Simulation summary

formula  space group  functional  result
Cl6GeLi2Mn  R3  r2SCAN+U  energy offset ΔE to the next same-spin valence band 0.15 eV
BaCo2O14P4  P-1  r2SCAN+U  energy offset ΔE to the next same-spin valence band 0.00 eV
chromium molybdenum oxide (CrMoO3)  R-3  r2SCAN+U  energy offset ΔE to the next same-spin valence band 0.14 eV
Ba2CuTeO6  C2/m  r2SCAN meta-GGA  energy offset ΔE to the next same-spin valence band 0.09 eV
CuBr2·4H2O  P2_1/c  r2SCAN+rVV10  energy offset ΔE to the next same-spin valence band 0.00 eV
2Ha-tantalum diselenide  -  r2SCAN+rVV10  energy offset ΔE to the next same-spin valence band 0.00 eV
CoLaNaO6W  P2_1  r2SCAN+U  energy offset ΔE to the next same-spin valence band 0.00 eV
Rb3KRh2O6  C2/m  r2SCAN meta-GGA  energy offset ΔE to the next same-spin valence band 0.29 eV
CrF4 (chromium tetrafluoride)  C2/c  r2SCAN+U+rVV10  energy offset ΔE to the next same-spin valence band 0.00 eV
C28H32Br2CuN8O2  P-1  r2SCAN+rVV10  energy offset ΔE to the next same-spin valence band 0.25 eV; depth of the opposite-spin valence-band top below the VBM 0.00 eV
silver mercury neptunium oxide (Ag2HgNpO6)  P-1  r2SCAN meta-GGA  energy offset ΔE to the next same-spin valence band 0.09 eV
rubidium calcium uranium chloride (RbCaUCl6)  P-31c  r2SCAN+U  energy offset ΔE to the next same-spin valence band 0.00 eV
magnesium chromium bromide (Mg3CrBr8)  C2/m  r2SCAN+U+rVV10  energy offset ΔE to the next same-spin valence band 1.10 eV
lanthanum magnesium chromium oxide (La2MgCrO6)  C2/m  r2SCAN+U  energy offset ΔE to the next same-spin valence band 0.04 eV
lithium manganese hydride (Li4MnH6)  Im-3m  r2SCAN meta-GGA  energy offset ΔE to the next same-spin valence band 0.02 eV
sodium bismuth manganese chloride (NaBiMn2Cl8)  P2/m  r2SCAN+U+rVV10  energy offset ΔE to the next same-spin valence band 0.00 eV